First-principles data

| compound | case | theory | remark | change in the mean binding-energy difference O 1s less Zn 2p (relative to crystalline ZnO, highest of 4 quenched samples) [eV] | scatter (1σ) of the change in the mean binding-energy difference O 1s less Zn 2p (over 4 quenched samples) [eV] |
|---|---|---|---|---|---|
| amorphous indium zinc oxide with an atomic In:Zn ratio of 1:3 | in the absence of defects | LAK ΔSCF on r2SCAN geometries | such values missed their lab check; a learned potential made the glass | -0.44 | 0.07 |